## InGaSe2Te (Cm)
HSE06+D3(BJ) results
remark: doubtful: the run may have ended in a false, metastable or unconverged electronic or spin state
calculated smallest direct gap: 0.276 eV